- BaZnGeSe4 in Ama2, (100) surface, ending in half a plane of Ba over Se, from the bulk band edges: r2SCAN+rVV10 electron affinity 2.5 eV
- AgSnF5 in C2/c, (10-2) surface, ending in F over AgSnF3: r2SCAN outer atoms move out from slab middle (F) -0.14 Å
- Ag₂P₃ in C2/m, missing phosphorus atom (VP), Wyckoff position 8j (0.17, 0.38, 0.68): DD-RSH-CAM (remark: further charges may be stable) transition level above valence band (+1/-1) 0.78 eV, transition level below conduction band (+1/-1) 0.31 eV
- HfCoGe in Pnma, (101) surface, ending in Ge over 2 Hf: r2SCAN work function 3.7 eV
- cinnabar (HgS) in P3221, S on Hg's site: HSE06 (remark: further charges may be stable) transition level above valence band (+2/0) 0.53 eV, transition level below conduction band (+2/0) 1.77 eV
- CaNi2P2 in I4/mmm, (001) surface, ending in half a plane of Ca over P: r2SCAN surface energy 1.2 J/m2
- wurtzite InP in P6₃mc, antisite indium on the phosphorus sublattice (InP): r2SCAN+rVV10 with HSE06 band edges transition level above valence band (+2/+1) 0.14 eV, transition level below conduction band (+2/+1) 1.34 eV, transition level above valence band (+1/0) 0.55 eV, transition level below conduction band (+1/0) 0.93 eV, transition level above valence band (0/-1) 0.88 eV, transition level below conduction band (0/-1) 0.60 eV
- RbCaBr₃ in Pnma, (001) face, terminated by 2 Br, with Br beneath, from the bulk band edges: HSE06 electron affinity 1.9 eV
- Co3Ni4 in I4/mmm, (001) surface, ending in Ni over Co and Ni: r2SCAN work function 4.6 eV
- zinc-blende AlAs in F-43m, As vacancy: HSE06 net spin moment (charge +3) 0 μB, net spin moment (charge +1) 0 μB, net spin moment (charge -1) 0 μB
- MgGeN₂ in I4̄2d, missing magnesium atom (VMg): r2SCAN with HSE06 band edges (remark: further charges may be stable) zero phonon line (electron capture at charge -1) 1.86 eV, relaxation energy (electron capture at charge -1) 0.62 eV, mean phonon energy (electron capture at charge -1) 65 meV, lower bound on the Huang Rhys factor (electron capture at charge -1) 9.5, classical barrier to nonradiative capture (electron capture at charge -1) 0.62 eV, emission peak if radiative (electron capture at charge -1) 1.24 eV
- Mg₃Ta₂Al₁₈ in Fd3̄m, (100) face, terminated by Mg (out of MgAl₄), with 4 Al beneath and, on the other side, terminated by 2 Al, with 4 Al (out of MgAl₄) and 2 Al beneath: r2SCAN mean surface energy 1.30 J/m², mean tensile surface stress averaged over directions 1.7 N/m
- GdCu2Sn2 in P4/nmm, (100) surface, ending in GdCu2Sn2 over GdCu2Sn2: r2SCAN surface energy 1.0 J/m2
- Si₂(CN₂)N₂ in Aea2, antisite silicon on the nitrogen sublattice (SiN), Wyck. 8b, frac. coords. 0.03 0.09 0.06: HSE06 (remark: further charges may be stable) zero phonon line (electron capture at charge 0) 2.10 eV, relaxation energy (electron capture at charge 0) 0.69 eV, mean phonon energy (electron capture at charge 0) 118 meV, classical barrier to nonradiative capture (electron capture at charge 0) 0.73 eV, emission peak if radiative (electron capture at charge 0) 1.42 eV, emission width at 300 K (electron capture at charge 0) 0.68 eV
- Mg3In in P63/mmc, (10-11) surface, ending in 2 Mg over MgIn: r2SCAN surface energy 0.7 J/m2
- SrSi₇P₁₀ in P1, silicon self-interstitial (Siᵢ): HSE06 (remark: further charges may be stable) transition level above valence band (+2/+1) 1.28 eV, transition level below conduction band (+2/+1) 0.08 eV, transition level above valence band (+1/0) 1.34 eV, transition level below conduction band (+1/0) 0.02 eV